Calculated properties

Task: estimate the PBEsol+D3 result for monoclinic Al$_{6}$As$_{5}$P [No. 8].
Answer: orientationally averaged effective hole mass (harmonic average) 0.239 mₑ

Task: estimate the LDA result for orthorhombic YScSi$_{3}$N$_{4}$O$_{3}$ [No. 35].
Answer: electron effective mass m* 1.16 mₑ

Task: estimate the r2SCAN result for the (100) surface of orthorhombic Si$_{3}$GeSn$_{2}$ [No. 44] (4.1 Å slab, dangling bonds saturated with H).
Answer: surface formation energy with respect to the bulk and H$_{2}$ molecules 0.212 J/m²

Task: estimate the PBE result for Ti2ZrNbO8 [C222].
Answer: ΔE$_{f}$ -3.02 eV/atom

Task: estimate the PBE result for a neutral Zn-site vacancy (V$_\text{Zn}$) (site 3 of 4) in monoclinic ordered Cd$_{0.2}$Zn$_{0.8}$Te [No. 8] (30-atom simulation cell) (remark: doubtful).
Answer: total spin magnetic moment of the cell 0.191 Bohr magnetons and largest local spin magnetic moment μ$_{spin}$ 0.017 Bohr magnetons

Q: What does r2SCAN+rVV10 give for a free-standing 2D crystal of 3R-tungsten disulphide [No. 160] (1 layer thick)?
A: The EA is 3.98 eV.

Task: estimate the HSE06@PBE result for Cd4Mg2Zn2Se3Te5 [Pm].
Answer: computed VBM–CBM gap 1.44 eV

Q: What does PBE give for a neutral O-site vacancy (V$_\text{O}$) (site 2 of 2) in rhombohedral ScRuFe$_{2}$O$_{6}$ [No. 146] (40-atom simulation cell) (remark: doubtful)?
A: The mean radial displacement of the defect's first coordination shell (positive outward) is 0.063 angstrom and the maximum displacement of a host atom from its unrelaxed position is 0.186 angstrom.

Q: What does PBE give for the (10$\bar{1}$0) surface of omega-phase titanium (film thickness 10.6 Å)?
A: The γ$_{surf}$ is 2.42 J/m².
When Ti (P63/mmc) is measured, the mean surface energy is 1.7 J/m².

Task: estimate the HSE06 result for a free-standing 2D crystal of Sn$_{2}$ZnO$_{3}$.
Answer: computed largest eigenvalue gap in the neighborhood of the Fermi level 3.240 eV and computed E$_{gap}$ (HOMO-LUMO) 3.240 eV

Q: What does PBEsol give for cubic ordered PtAl$_{1.5}$Ga$_{0.5}$ [No. 224]?
A: The highest Γ-point phonon frequency of the simulation cell is 313.6 1/cm and the mixing enthalpy with respect to Fm$\bar{3}$m PtGa$_{2}$ and Fm$\bar{3}$m PtAl$_{2}$ is -3.172 meV/atom.

Q: What does PBEsol give for the (110) surface of TiTaGe2Si2 [F222] (6.3 Å film)?
A: The E$_{vac}$ − E$_{F}$ is 4.66 eV.

Q: What does r2SCAN+rVV10 give for monoclinic ordered Si$_{0.5}$Ge$_{2.5}$N$_{4}$ [No. 6]?
A: The computed largest eigenvalue gap in the neighborhood of the Fermi level is 3.079 eV and the computed E$_{gap}$ (HOMO-LUMO) is 3.079 eV.

Q: What does PBE give for monoclinic Bi$_{2}$Sb$_{2}$Se$_{3}$Te$_{3}$ [No. 6]?
A: The ΔE$_{f}$ is -0.24 eV/atom.

Q: What does LDA give for a sheet of Hf2ZrS6 [R-3] (2 layers)?
A: The EA is 5.45 eV.

Task: estimate the PBE result for the (110) surface of CrNbO4 [I41md] (9.4 Å film).
Answer: largest local spin magnetic moment μ$_{spin}$ 2.283 Bohr magnetons

Task: estimate the PBEsol result for a Zr-on-Hf substitution (Zr$_\text{Hf}$) in C14 HfAl$_{2}$ [No. 194] (1 out of 12).
Answer: DOS within ~0.4 eV of E$_{F}$ 0.356 states/eV per atom

Task: estimate the HSE06@PBE result for the (100) surface of orthorhombic SnHfO$_{4}$ [No. 65] (film thickness 6.8 Å).
Answer: computed VBM–CBM gap 3.45 eV

Task: estimate the SCAN result for a neutral Cd-site vacancy (V$_\text{Cd}$) (site 3 of 4) in trigonal ordered Cd$_{0.5}$Zn$_{0.5}$S [No. 156] (48-atom cell, chemical potentials of the pure elements) (remark: doubtful: it includes the strain energy of another functional's geometry).
Answer: E$_{form}$ 4.30 eV

Q: What does LDA give for a neutral Hf-site vacancy (V$_\text{Hf}$) (site 3 of 3) in rhombohedral Hf$_{5}$CN$_{4}$ [No. 166] (30-atom simulation cell)?
A: The mean radial displacement of the defect's first coordination shell (positive outward) is 0.072 angstrom and the maximum displacement of a host atom from its unrelaxed position is 0.073 angstrom.

Task: estimate the PBE result for a (111)-cut slab of magnesium stannide (about 12 Å thick, with mercury in place of the outermost magnesium).
Answer: E$_{vac}$ − E$_{F}$ 4.10 eV

Task: estimate the PET-MAD-S 1.6 (machine-learned potential) result for the (10-10) surface of sudburyite (PdSb) [P63/mmc] (14.1 Å film).
Answer: γ$_{surf}$ 0.70 J/m²

Q: What does PBEsol give for KAgSb2S4 [C2]?
A: The atomic volume is 26.0 Å^3/atom.

Q: What does MACE-MPA-0+D3(BJ) (machine-learned potential) give for the (11-20) surface of MgZnO2 [R-3m] (9.0 Å film)?
A: The γ$_{surf}$ is 2.16 J/m².

Task: estimate the PBE result for rhombohedral AlIn$_{3}$Sb$_{3}$N [No. 160].
Answer: ΔE$_{f}$ 0.04 eV/atom

Q: What does HSE06@PBE give for the (110) surface of beta-silicon carbide (6.2 Å slab, dangling bonds saturated with H)?
A: The computed VBM–CBM gap is 3.44 eV.
Experiment gives bulk SiC (3C, F-43m) a band gap of 2.36 eV (approximate).

Q: What does PBEsol give for monoclinic Ta$_{4}$Nb$_{2}$C$_{3}$ [No. 8]?
A: The atomic volume is 13.7 Å^3/atom.

Task: estimate the PBEsol result for hexagonal close-packed palladium.
Answer: DOS within ~0.2 eV of E$_{F}$ 2.361 states/eV per atom

Task: estimate the PBE result for monoclinic InScGa$_{2}$Al$_{2}$N$_{6}$ [No. 8].
Answer: mixing enthalpy with respect to Cm InGa$_{3}$Al$_{2}$N$_{6}$ and Cm InSc$_{3}$Al$_{2}$N$_{6}$ 11.46 meV/atom

Q: What does PBE give for the (100) surface of orthorhombic ordered RhGe$_{0.5}$Si$_{0.5}$ [No. 31] (film thickness 4.8 Å)?
A: The DOS within ~0.2 eV of E$_{F}$ is 0.783 states/eV per atom.

Task: estimate the r2SCAN result for a Nb-on-W substitution (Nb$_\text{W}$) in C11b tungsten disilicide (+2% biaxial strain in the (001) plane, 1/9 doping).
Answer: DOS within ~0.4 eV of E$_{F}$ 0.160 states/eV per atom

Q: What does PBEsol give for Ir substituting for Pt in Ti2Pt2SiGe [P-4m2] (1 in 8)?
A: The energy of substitution is 0.70 eV.